Calculated properties

When a Ga atom (bonded to 4 O; 3.25 Å from the defect) at interstitial H (charge +1; as a hydroxyl; nearest metals Zn at 2.4 Å, Zn at 2.5 Å, Zn at 2.6 Å, In at 2.7 Å and Zn at 2.9 Å) in amorphous InGaZnO<sub>4</sub> (a-InGaZnO<sub>4</sub>) is calculated with HSE06 on r²SCAN geometries (remark: such values missed their lab check; a learned potential made the glass; includes a lasting rearrangement of the glass), the gallium-71 quadrupolar coupling C_Q is 16.8 MHz.